bare Mo(110) surface, MoO2Cl2 adsorbed on a full inhibitor layer of diethyl sulfide (bound by Et2S → C2H5S* + C2H5*; 2.6 per nm²), 1.54 nm² supercell, gas pressure 10 Pa by transition-state theory on r2SCAN+rVV10 (remark: not checked against measurements; the inhibitors move aside, over an unknown barrier; with estimated vibrations) -> log10 θ$_{mol}$,eq (fractional, non-reactive) at 400 °C 0.0
bare Ru(0001) surface, tricarbonyl(trimethylenemethane)ruthenium adsorbed on a full inhibitor layer of benzotriazole (bound by benzotriazole → C6H5N3*; 1.9 per nm²), 1.57 nm² supercell, gas pressure 10 Pa by transition-state theory on rev-vdW-DF2//r2SCAN+rVV10 (remark: not checked against measurements; with estimated vibrations) -> log10 θ$_{mol}$,eq (fractional, non-reactive) at 250 °C -8.1
TiN(111), with a full layer of NH in the places of the next N, MoO2Cl2 adsorbed, 0.93 nm² cell, gas at 10 Pa by transition-state theory on optB88-vdW//r2SCAN+rVV10 (remark: not checked against measurements; crowded by its periodic images; the adsorbed molecule is an ion) -> log10 θ$_{mol}$,eq (fractional, non-reactive) at 250 °C -2.5
amorphous TiO$_2$ with 4.1×10¹⁴ OH/cm², tetrakis(dimethylamido)hafnium adsorbed on a full inhibitor layer of acetylacetone (enol) (bound by Hacac + OH* → C5H7O2* + H2O; 2.0 per nm²), less one molecule per cell,, 1.46 nm² supercell, gas pressure 10 Pa by transition-state theory on HSE06-D3(BJ)//r2SCAN+rVV10 (remark: not checked against measurements; one patch of a glass that a learned potential made; with estimated vibrations) -> log10 θ$_{mol}$,eq (fractional, non-reactive) at 250 °C -2.6
a-Si$_3$N$_4$ slab terminated by NH$_2$ (4.3 nm⁻²) and NH (4.3 nm⁻²), (2,4-dimethylpentadienyl)(ethylcyclopentadienyl)ruthenium adsorbed, 1.16 nm² supercell, gas pressure 10 Pa by transition-state theory on HSE06-D3(BJ)//r2SCAN+rVV10 (remark: not checked against measurements; one patch of a glass that a learned potential made; the slab has a lower form) -> log10 θ$_{mol}$,eq (fractional, non-reactive) at 250 °C -4.6
hydroxylated m-ZrO$_2$($\bar{1}$11) with 4.5 bridging OH/nm², MoO2Cl2 adsorbed on a full inhibitor layer of butanal (bound by butanal + H* → C4H9O*; 3.0 per nm²), 1.33 nm² supercell, gas pressure 10 Pa by transition-state theory on optB88-vdW//r2SCAN+rVV10 (remark: not checked against measurements; it binds more strongly between the inhibitors; rates may be too high at low temperature; with estimated vibrations) -> log10 θ$_{mol}$,eq (fractional, non-reactive) at 400 °C -4.7
amorphous SiO$_2$ with 4.1×10¹⁴ OH/cm², MoO2Cl2 adsorbed on a full inhibitor layer of (dimethylamino)trimethylsilane (bound by SiMe3(NMe2) + H* → SiC3H9* + C2H7N; 2.8 per nm²), less one molecule per cell,, 1.45 nm² supercell, gas pressure 10 Pa by transition-state theory on r2SCAN+rVV10 (remark: not checked against measurements; one patch of a glass that a learned potential made; the slab has a lower form; with estimated vibrations) -> log10 θ$_{mol}$,eq (fractional, non-reactive) at 400 °C -9.3
Si(100)-(2×1), with one H on each dimer atom, trichloro(cyclopentadienyl)hafnium adsorbed, 1.18 nm² cell, gas at 10 Pa by transition-state theory on rev-vdW-DF2//r2SCAN+rVV10 (remark: not checked against measurements) -> log10 θ$_{mol}$,eq (fractional, non-reactive) at 250 °C -10.1
amorphous Al$_2$O$_3$ with 7.2×10¹⁴ OH/cm², tetrakis(dimethylamido)hafnium adsorbed on a full inhibitor layer of aniline (bound by aniline + OH* → C6H6N* + H2O; 4.5 per nm²), 1.11 nm² supercell, gas pressure 10 Pa by transition-state theory on r2SCAN+rVV10 (remark: not checked against measurements; one patch of a glass that a learned potential made; the slab has a lower form; with estimated vibrations) -> log10 θ$_{mol}$,eq (fractional, non-reactive) at 250 °C -9.2
bare amorphous HfO2, MoCl5 adsorbed, 1.19 nm² cell, gas at 10 Pa by transition-state theory on rev-vdW-DF2//r2SCAN+rVV10 (remark: this method missed its lab check on desorption; one patch of a glass that a learned potential made) -> log10 θ$_{mol}$,eq (fractional, non-reactive) at 250 °C 0.0
bare Cu(111), methoxo(methyl)bis(methylcyclopentadienyl)hafnium adsorbed on a full inhibitor layer of acetic acid (bound by AcOH → C2H3O2* + ½ H2; 6.7 per nm²), 1.48 nm² cell, gas at 10 Pa by transition-state theory on optB88-vdW//r2SCAN+rVV10 (remark: not checked against measurements; with estimated vibrations) -> log10 θ$_{mol}$,eq (fractional, non-reactive) at 250 °C -8.1
bare W(110) surface, tricarbonyl(trimethylenemethane)ruthenium adsorbed on a full inhibitor layer of acetic acid (bound by AcOH → C2H3O2* + ½ H2; 7.4 per nm²), 1.48 nm² supercell, gas pressure 10 Pa by transition-state theory on rev-vdW-DF2//r2SCAN+rVV10 (remark: not checked against measurements; with estimated vibrations) -> log10 θ$_{mol}$,eq (fractional, non-reactive) at 250 °C -11.5